{"formula": "monoclinic ordered Ga₀.₁₂₅Al₀.₈₇₅N", "sg": "Cm, no. 8", "case": "gadolinium substituting for aluminum (Gd(Al)), an ordered alloy, on the 2a site with 4 N neighbours at a mean 1.90 Å", "xc": "r²SCAN", "Bader charge on Gd for defect charge state q = 0 [e]": 1.87}
{"formula": "galena (lead sulphide)", "sg": "Fm3̄m, no. 225", "case": "gadolinium substituting for lead (Gd(Pb))", "xc": "r2SCAN+rVV10", "Bader charge on Gd for defect charge state q = +1 [e]": 1.94}